DFT results

1. unsupported 6-cation-layer (100) slab cleaved from ferroelectric o-Hf0.5Zr0.5O2 (Pca21), polar axis c, Hf and Zr in alternate planes, 1×2 cell, bare, doped with 1 N for O and 1 F for O per 51 Å² cell, dopants in the outermost cation layer at the face with the lower vacuum level before doping: r2SCAN+rVV10 (remark: this method missed its lab check; the doped film is only metastable; the doped film is only metastable with the dopants in the middle) segregation energy relative to the middle of the film (negative if favorable) -0.832 eV per N
2. vacuum-separated HfO2 (100) slab containing 6 cation planes and constructed from the antipolar orthorhombic structure (space group Pbca), hkl in the 10.0 × 5.2 × 5.0 Å cell setting, NH-for-O substitution at 2 per 26 Å² on each face: r2SCAN on r2SCAN+rVV10 geometries (remark: not checked against measurements; the bare film is only metastable) surface functionalization energy per O replaced by NH (from the bare film, reactant NH3, byproduct H2O, negative if downhill) 0.922 eV
3. heterostructure of Al2O3 on 4H-SiC with (0001) substrate orientation, Al atom (bonded to 4 O at 1.71 to 1.78 Å; 3.0 Å from the defect's centre; 5.8 Å into the amorphous Al2O3 from the interface at the Si face (0001) of 4H-SiC) at an O vacancy (charge +2; 2.9 Å into the amorphous Al2O3 from the interface at the Si face (0001) of 4H-SiC) in a stack: PBEsol ΔSCF on HSE06 geometries (remark: atoms' shifts narrowly missed their lab check; one small model of the interface; includes a wider rearrangement of the stack; atoms move off their sites; the frozen core made Al's shifts 12% off in test molecules) Al 2p core-electron binding energy shift (ΔCEBE), zeroed at the interior average of the amorphous Al2O3 film without the defect 0.21 eV, initial-state component of the Al 2p binding-energy shift, referenced to the average peak position inside the pristine a-Al2O3 0.13 eV, final-state contribution to the Al 2p core-level shift relative to the mean line inside defect-free amorphous Al2O3 0.08 eV
4. (La,Nb)-codoped HfO2 in the non-polar Pbcn phase, with La on 6.25% and Nb on 6.25% of cation sites, 0% biaxial strain relative to the polar phase's (001) plane, lowest-energy orientation for this phase, one Hf28La2Nb2O64 SQS cell: GGA-PBEsol (remark: not checked against measurements) shortest pseudocubic lattice parameter 5.056 Å, intermediate edge length of the pseudocubic cell 5.252 Å, longest pseudocubic lattice constant 5.604 Å